Calculated properties

According to r²SCAN, GeLi₂Se₃ (space group Imm2) (biaxial ε∥ = +1%, (001) plane) (remark: without LO-TO splitting) has a top zone-centre optical mode of 356 cm⁻¹.

According to PET-OMat-S (machine-learned potential), BCo₂NiY (space group P4/mmm) (constrained to the YRh₂NiB lattice) (remark: without LO-TO splitting) has a top zone-centre optical mode of 564 cm⁻¹.